Simulation summary

- IrRh3 (#221), (111) slab, 6.6 Å thick: HSE06 hybrid DFT (remark: doubtful: it includes the strain energy of another functional's geometry) surface energy 2.34 J/m²